First-principles data

amorphous oxide with a metal composition of In:Ga:Zn = 1:4:1, O atom (bonded to 2 In, 1 Ga and 1 Zn; 3.14 Å from the defect) at an O vacancy holding two H (charge 0; as two H on metals; the missing O was bonded to 1 In, 1 Ga and 2 Zn; nearest metals Zn at 1.9 Å, Zn at 2.0 Å, In at 2.2 Å, Ga at 2.3 Å and Ga at 3.6 Å); HSE06 on r²SCAN geometries (remark: such values missed their lab check; a learned potential made the glass; includes a lasting rearrangement of the glass); ¹⁷O quadrupole coupling C_Q (eQV_zz/h): -2.49 MHz
gaseous BMe(dmae), name: (2-dimethylaminoethoxo)(methyl)boron; ωB97M-V//ωB97X-D3(BJ) (remark: not checked against measurements); adiabatic ionization energy: 3.59 eV
single Ti interstitial in silicon-rich amorphous SiN:H with 13% H content, net charge +1, Fermi energy at midgap, cell average over ground-state sites; HSE06 on r²SCAN geometries (remark: not checked against measurements; the glass is a bond-switching model); dissolution energy with respect to a free Ti atom: -3.80 eV
transition state for diffusion of O into the Ru/Si-terminated CsCl-type RuSi(110) surface, O overlayer of areal density 9.6 nm⁻² (7 atoms per cell), most weakly held atom between its optimal sites on the surface and no more than 2.15 Å beneath it, remainder left adsorbed; rev-vdW-DF2 (remark: the layer reconstructs the surface, and other reconstructions may be lower; a whole plane shifted sideways, so it may depend on the slab's size; rough, as the saddle is mainly a motion of other atoms; the saddle leads to a state with another adatom moved); frequency ν of the softer of the two O vibrations perpendicular to the diffusion path, host held fixed: 328 cm-1; upper transverse-mode frequency of oxygen in the rigid-lattice approximation: 491 cm-1
a Si vacancy near the interface of SiO2 on Si0.75Ge0.25(110) strained to Si, 8.7 Å into the Si0.75Ge0.25 from interface 1, at a site bonded to 3 Ge + 1 Si; HSE06 (remark: one site in one model; not converged with the cell's size; this method missed its lab check); effective correlation energy U (negative for negative-U behavior), charge state +1: 0.10 eV; effective correlation energy U (negative for negative-U behavior), charge state 0: 0.79 eV
O on B's site beside O on N's site in free-standing monolayer h-BN; dielectric-dependent range-separated hybrid r²SCAN (remark: the same atoms are lower as another defect; the conduction band edge is a weakly bound state; such values missed their lab check); E_CBM - E(0/+): 6.66 eV; E_CBM - E(−/0): 1.76 eV
4H-SiC (space group P63mc), S on C's site next to a vacancy of Si, 4H polytype, charge -1, spin 1/2, on the hexagonal site of C and the quasi-cubic site of Si, about C1 symmetry, nucleus: C with 4 Si at 1.87 to 1.91 Å, 2.91 Å from the atom with the most spin; r²SCAN on HSE06 geometries; Voronoi spin population of the atom: 0.045 electrons
titanium nitride (space group Fm3̄m, #225), open step along [11-2] on the N-ended (111) surface, unreconstructed single-layer step, (243) vicinal, 8.9 Å terraces, second-lowest-energy PBEsol edge termination at midway chemical potentials, least-coordinated atom N with 2 neighbours, stoichiometric; r²SCAN+rVV10 on rescaled PBEsol geometries (remark: such dipoles came out smaller than the few measured ones); step-induced dipole moment μ per edge repeat (μ > 0 lowers the work function): 0.788 D
α-cristobalite SiO₂(101) with a single-silanol surface concentration of 4.9 × 10¹⁴ cm⁻², reaction O-AlMe(OiPr)* + NH2 → O-AlMe(OCMe2)* + NH3 (hydrogen abstraction by a radical; following O-H* + AlMe2(OiPr) → O-AlMe(OiPr)* + CH4; the grafted Al is bonded to one O and one OH of the surface), A_cell = 1.63 nm²; rev-vdW-DF2//r²SCAN+rVV10 (remark: not checked against measurements); overall reaction energy at the most favourable site found (isolated reactants → isolated products): -0.74 eV
SiH₃N(CH₃)₂* → N(CH₃)₂* + SiH₃* on PF₃-precovered (2.6 nm⁻²) Ni/Si-terminated NiSi(111), slab cell with a surface area of 1.16 nm²; harmonic transition-state theory on optB88-vdW//rev-vdW-DF2 (remark: the same calculation in rev-vdW-DF2 missed its lab check on clean surfaces' barriers; the saddle has no imaginary mode on a rigid slab; the layer rearranges into a higher form than its reference, and a lower one may exist; may be too fast, as any rise to the separated fragments isn't counted); log10 of the reactive sticking coefficient at 300 °C, neglecting site blocking by the layer: 0.0
gaseous VEt3(OH), name: triethyl(hydroxo)vanadium; PBE0-D3(BJ)//ωB97X-D3(BJ) (remark: not checked against measurements); ionisation energy (vertical): 7.13 eV; adiabatic ionization energy: 6.79 eV; vertical electron affinity EA_v: 0.76 eV; electron affinity E(optimized neutral) − E(optimized anion): 1.29 eV; vertical detachment energy of the anion: 1.72 eV
monoclinic hafnium oxide, interstitial Cu atom neighboring a Sr atom occupying a Hf lattice site, charge 0, spin 1/2, about C1 symmetry, nucleus: O with 1 Cu at 1.93 Å and 3 Hf at 2.12 to 2.21 Å, 1.93 Å from the atom with the most spin; DD-PBE0 on HSE06 geometries (remark: the sign means little, as η is near 1); ¹⁷O nuclear quadrupole coupling e²Qq/h: -3.19 MHz